Computed values

## monoclinic Y5Sc3O4 (space group C2)
DFT (r2SCAN) results
mean distance from Sc to its 3 nearest neighbours: 2.307 Å
mean distance from Y to its 3 nearest neighbours: 2.379 Å

## Zr5ScC3 (space group Cm)
DFT (r2SCAN) results
mean distance from Sc to its 3 nearest neighbours: 2.311 Å
mean distance from Zr to its 3 nearest neighbours: 2.292 Å